Calculations on LiSr2Si3 (Fmmm) with DFT (PBE) yield a calculated band gap of 0.0 eV.
With r2SCAN meta-GGA, we obtain for Mn2Ag (I4/mmm) a net moment of 0.0 μB/atom.
Calculations on wurtzite beryllium selenide with HSEsol yield a volume of 17 Å³/atom.
With r2SCAN+D4, we obtain for orthorhombic Cl1 H2 N1 (Cmc2$_1$) a density of 1.77 g/cm³ and an energy above competing phases of 444 meV/atom.
Calculations on tetragonal TiNbSi (titanium niobium silicide) (P4/nmm) with r2SCAN meta-GGA yield a volume of 16 Å³/atom.
With r2SCAN meta-GGA, we obtain for cubic intermetallic TaCoIr$_6$ (Fm$\bar{3}$m) a largest atomic moment of 2.30 μB, a magnetisation of 0.00 T, a size of the spin polarisation at Fermi level of 0.0 % and a lead of parallel spins over the best other order of -119 meV per magnetic atom.
Measurements on BiTeI (P3m1) find a band gap of 0.38 eV. With r2SCAN+D3, we obtain for orthorhombic BiTeI (bismuth tellurium iodide) (Pnma) a calculated band gap of 1.4 eV.
With r2SCAN+U+rVV10, we obtain for cubic CsFeO$_2$ a density of 4.77 g/cm³ and an energy above competing phases of 29 meV/atom.
Calculations on GdReOs (Cmcm) with r2SCAN meta-GGA yield a shear modulus of 51.3 GPa and a Young's modulus of 142 GPa.
Calculations on ReO2 (P42/mnm) with r2SCAN meta-GGA yield a largest atomic moment of 0.52 μB, a magnetisation of 0.00 T, a size of the spin polarisation at Fermi level of 0.0 % and a lead of parallel spins over the best other order of -25 meV per magnetic atom.
Calculations on monoclinic B1 Se3 Tl3 (P2$_1$/m) with r2SCAN+rVV10 yield a net moment of 0.0 μB/atom.
Calculations on orthorhombic CrTiO$_3$ (chromium titanium oxide) (Cmmm) with r2SCAN+U yield a density of 4.49 g/cm³.